Calculated properties

Compound; Method; Remark; ΔE‡ from the separately adsorbed reactants [eV]
reaction Mo(C6H6)2* + O* → Mo(cyclo[CCHCHCHCHCH])(C6H6)* + OH* on Mo(321); rev-vdW-DF2; this method missed its lab check; 1.78